When ZrSi (Cmcm) (0.2 at.% excess Si) is calculated with r²SCAN + transition-state theory with r²SCAN vibrations (remark: this method missed its lab check on diffusion in compounds; a lower path may exist), the Arrhenius activation energy at 300 °C of the net-transport (not tracer) diffusivity of whole formula units (along a) is 3.97 eV, the log10 of the net-transport (not tracer) diffusivity of whole formula units in cm²/s at 100 °C (along a) is -56.9, the log10 of the net-transport (not tracer) diffusivity of whole formula units in cm²/s at 300 °C (along a) is -38.1, the log10 of the net-transport (not tracer) diffusivity of whole formula units in cm²/s at 400 °C (along a) is -32.9, the prefactor of the net-transport (not tracer) diffusivity of whole formula units (along a) is 0.0006 cm²/s and the activation volume of the net-transport (not tracer) diffusivity of whole formula units (along a) is 1.19 atomic volumes.